Calculated properties

Crystal  Symmetry  Case  Theory  Remark  E_abs for electron photoemission to the conduction band from q = -1 (vertical) [eV]  Vertical emission energy for radiative capture of a hole by the defect in charge state -1 [eV]
polar orthorhombic hafnium dioxide  #29  substitutional Ta on the Hf site (TaHf), spin magnetic moments of 1 and 2 μB in charge states 0 and -1, respectively  r2SCAN  such energies were too low in their lab check  1.41  3.52